Computed values

| formula | case | theory | remark | migration energy of the Cl–vacancy pair on Rh sites along [-101] [eV] | migration energy of the Cl–vacancy pair on Rh sites along [1-21] [eV] | E$_{m}$^[-101] (Cl interstitial/interstitialcy) [eV] | E$_{m}$^[1-21] (Cl interstitial/interstitialcy) [eV] |
|---|---|---|---|---|---|---|---|
| Cl diffusion along the coincidence interface of Rh(111) with Ti-terminated TiN(111) | matched at 16:13 surface cells, rotated by 13.9°, TiN strained by -0.4% and -0.4% | GGA-PBEsol | the same calculation in r2SCAN missed its lab check; an idealized interface | 3.00 | 3.00 | 2.05 | 2.05 |